* 3C-silicon carbide [F-43m], at 300 K within the relaxation time approximation: PBEsol (partly with r²SCAN force constants) + Boltzmann transport (3- and 4-phonon and isotope scattering) upper cutoff frequency for 10% of the cumulative phonon thermal conductivity 1.4 THz, upper cutoff frequency for 50% of the cumulative phonon thermal conductivity 5.3 THz, upper cutoff frequency for 90% of the cumulative phonon thermal conductivity 11 THz
* wurtzite GaN [P63mc], Ti on Ga's site, charge +1, no free-carrier scattering, 1e20 defects/cm³, 300 K, relaxation-time approximation: HSE06 (partly with r²SCAN force constants) + T-matrix and Boltzmann transport (remark: the same calculation in r2SCAN missed its lab check on dopants that give free carriers; the defect's scattering is probably a little low; from a small supercell, whose images affect the defect strongly) upper cutoff frequency for 50% of the cumulative phonon thermal conductivity 2.7 THz, phonon mean-free-path threshold below which 50% of heat conduction occurs 590 nm